Computed values

r2SCAN meta-GGA run on MnFe4 (space group I4/m) finished: formation energy from the elements = 0.08 eV atom⁻¹
r2SCAN meta-GGA run on MgPdZn₁₁ (space group C2/m) finished: formation energy from the elements = -0.12 eV atom⁻¹
r²SCAN+rVV10 run on C18H16FeNO3Re (space group P-1) finished: formation energy from the elements = -0.08 eV atom⁻¹
r2SCAN meta-GGA run on InPd₂Y₃ (space group P4/mmm) finished: formation energy from the elements = -0.80 eV atom⁻¹